Compound  Symmetry  Case  Method  Remark  Result
Ge  Fd-3m  copper replacing germanium at the Shockley partial of 90° character, Burgers vector 1/6⟨112⟩, line along ⟨110⟩, glide plane (111), core structure: glide set, with the single-period reconstruction, one defect per 16.1 Å of line  DFT (r2SCAN)  this method missed its lab check in Si; the clean core has a lower form, which was corrected for  binding energy to the dislocation (positive if they attract, Fermi level at mid-gap, charge -1 at the core and -2 in the bulk) 1.16 eV; binding energy to the dislocation (positive if they attract, charge -1) 1.08 eV
zinc-blende ZnS  -  phosphorus replacing zinc  r²SCAN with HSE06 band edges  a further charge may be stable  highest stable charge 3 e